Simulation summary

With PBEsol, we obtain for the (100) face of RbK₂OsO₄ (space group I4̄m2) (9.5 Å thick) a surface energy per unit area of 0.5 J/m2.
Calculations on the (001) face of MgLa₂ (space group Cmcm) (8.6 Å thick) with PBEsol+D3(BJ) (remark: doubtful: it includes the strain energy of another functional's geometry) yield a surface energy per unit area of 1.1 J/m2.
With r2SCAN, we obtain for Sr6Rh2Ag (space group P-31m) a cell length a of 7.471 Å, a lattice parameter c of 7.245 Å, a calculated density of 3.981 g/cm3, a mean NN distance of 2.978 Å and a shortest interatomic distance of 2.941 Å.
Calculations on a V_Ga× center (site 2 of 3) in La₂Cu₃Ga₄Al (space group P4̄m2) (supercell size: 30 atoms) with r2SCAN yield a density of states within about 0.4 eV of the Fermi energy of 0.485 states/eV per atom.
Calculations on a P_S center (site 1 of 2) in Cu₂Al₂S₃Te (space group C2) (1 of 12 replaced) with r2SCAN+rVV10 (remark: doubtful) yield a total spin magnetic moment of the cell of 0.323 μ_B and a max. atomic spin moment m_s of 0.066 μ_B.
Calculations on Na substituting for Hf (site 2 of 2) in Hf2Zr2WC5 (space group R3m) (1 in 6) with PET-OMat-S (machine-learned potential) yield a ΔE_sub of 6.7 eV.
With HSE06, we obtain for a V_S× center (site 2 of 3) in Hg₂Zn₂S₃Se (space group Pm) (supercell size: 32 atoms) a calculated largest E_g near the Fermi energy of 1.610 eV and a calculated highest occupied to lowest unoccupied eigenvalue gap of 1.610 eV.
With r2SCAN+SOC, we obtain for the (112̄0) face of CoNiCu₂ (space group R3̄m) (3.7 Å thick) (remark: doubtful: it includes the strain energy of another functional's geometry) a surface energy per unit area of 2.2 J/m2.